First-principles data

When the O–vacancy complex in tungsten (Pm$\bar{3}$n) (lowest in energy of the symmetry-distinct W sites, O–W coordination number 4) is calculated with r²SCAN (remark: rough, from a coarse k-mesh), the V$_{rel}$ is -2.9 Å³. We ran DD-r²SCAN on substitutional N on the O site complexed with an O vacancy in theta-aluminium oxide (lowest-energy configuration for each charge state) (remark: not checked against measurements) and found that its ΔV$_{rel}$ (q = +1, E$_F$ = E$_V$) is 3.2 Å³, its V$_{rel}$ (q = +1, E$_F$ = CBM) is 10.5 Å³, its rate of change of the formation energy with equibiaxial tensile strain in (001), charge +1, Fermi level at the top of the valence band is 1 meV/% and its ∂E$_{form}$/∂ε for [100] uniaxial loading with free lateral relaxation, tensile strain positive, charge +1, Fermi energy at the VBM is -3 meV/%. When substitutional F on the O site complexed with an O vacancy in monoclinic hafnium dioxide (lowest-energy configuration for each charge state) is calculated with r²SCAN (remark: not checked against measurements), the Ω$_{rel}$ at q = 0 is -0.4 Å³. When B on Al's site next to C on N's site in wurtzite AlN (P63mc) (in its lowest form at each charge) is calculated with DD-r²SCAN (remark: not checked against measurements), the ΔV$_{rel}$ (q = +2, E$_F$ = E$_V$) is -0.6 Å³, the V$_{rel}$ (q = +2, E$_F$ = CBM) is 13.5 Å³, the rate of change of the formation energy with equibiaxial tensile strain in (001), charge +2, Fermi level at the top of the valence band is 288 meV/%, the strain derivative of the defect formation energy for uniaxial stress along [100] (tensile strain positive), charge state +2, E$_F$ at the VBM, minimum over defect orientations is 70 meV/% and the maximum strain derivative of the defect formation energy over orientations, uniaxial tension along [100], charge state +2, Fermi level at the VBM is 168 meV/%. We ran r²SCAN on substitutional Hg on the Mg site in magnesia (lowest-energy configuration for each charge state) (remark: not checked against measurements) and found that its ΔV$_{rel}$ (q = +2, E$_F$ = E$_V$) is 12.0 Å³ and its V$_{rel}$ (q = +2, E$_F$ = CBM) is 31.6 Å³. When H in an interstitial position complexed with H in an interstitial position in indium(III) phosphide (lowest-energy configuration for each charge state) is calculated with HSE06 (remark: the pair may not be bound), the ΔV$_{rel}$ (q = +2, E$_F$ = E$_V$) is 29.5 Å³, the V$_{rel}$ (q = +2, E$_F$ = CBM) is 57.9 Å³, the (dE_f/dε_∥)_min over orientations, (001) biaxial strain, tension positive, q = +2, E$_F$ = E$_{VBM}$ is -131 meV/%, the maximum dE_f/dε over defect orientations for biaxial tensile strain in the (001) plane, q = +2, E$_F$ at the VBM is -98 meV/%, the strain derivative of the defect formation energy for uniaxial stress along [110] (tensile strain positive), charge state +2, E$_F$ at the VBM, minimum over defect orientations is -88 meV/% and the maximum strain derivative of the defect formation energy over orientations, uniaxial tension along [110], charge state +2, Fermi level at the VBM is -37 meV/%. When H in an interstitial position complexed with H in an interstitial position in cuprite (dicopper oxide) (lowest-energy configuration for each charge state) is calculated with HSE06 (remark: not checked against measurements), the Ω$_{rel}$ at q = 0 is 15.9 Å³, the lowest (most negative or least positive) strain derivative of the formation energy among defect orientations, (001) biaxial tension, q = 0 is -63 meV/%, the upper bound over defect orientations of the formation energy change per unit tensile biaxial strain in the (001) plane, defect charge 0 is 21 meV/%, the lowest slope of formation energy vs. tensile strain among defect orientations, uniaxial stress along [110], charge 0 is -52 meV/% and the dE_f/dε for uniaxial stress ∥ [110] (ε > 0 in tension, q = 0, max. over orientations) is 24 meV/%. We ran r²SCAN on Mn on Si's site in 3C-SiC (F-43m) (in its lowest form at each charge) (remark: not checked against measurements) and found that its Ω$_{rel}$ at q = 0 is 2.6 Å³, its lowest (most negative or least positive) strain derivative of the formation energy among defect orientations, (001) biaxial tension, q = 0 is -86 meV/%, its upper bound over defect orientations of the formation energy change per unit tensile biaxial strain in the (001) plane, defect charge 0 is 24 meV/%, its lowest slope of formation energy vs. tensile strain among defect orientations, uniaxial stress along [110], charge 0 is -46 meV/% and its dE_f/dε for uniaxial stress ∥ [110] (ε > 0 in tension, q = 0, max. over orientations) is 13 meV/%. We ran DD-r²SCAN on a Ti vacancy complexed with H in an interstitial position in anatase titania (lowest-energy configuration for each charge state) (remark: not checked against measurements) and found that its ΔV$_{rel}$ (q = -3, E$_F$ = E$_V$) is 2.9 Å³, its V$_{rel}$ (q = -3, E$_F$ = CBM) is 3.6 Å³, its rate of change of the formation energy with equibiaxial tensile strain in (001), charge -3, Fermi level at the top of the valence band is -257 meV/%, its strain derivative of the defect formation energy for uniaxial stress along [100] (tensile strain positive), charge state -3, E$_F$ at the VBM, minimum over defect orientations is -107 meV/% and its maximum strain derivative of the defect formation energy over orientations, uniaxial tension along [100], charge state -3, Fermi level at the VBM is -99 meV/%. We ran DD-r²SCAN on an In vacancy in IGZO (P2/m) (ordered cations, ground-state configuration in each charge state) (remark: a doubtful state; not checked against measurements) and found that its Ω$_{rel}$ at q = 0 is 6.3 Å³. When substitutional Ta on the Ti site complexed with a Ti vacancy in C54 titanium disilicide (minimum-energy geometry along the jump path) is calculated with RPBE (remark: a rival form or path lies close; not checked against measurements), the V$_{rel}$ is -2.7 Å³. When Hf on Ta's site in θ-TaN (P-6m2) is calculated with PBEsol (remark: not checked against measurements), the V$_{rel}$ is 2.1 Å³, the strain derivative of the formation energy under tensile biaxial strain in the (001) plane is -84 meV/% and the formation energy change per unit tensile strain under [100] uniaxial stress is -29 meV/%.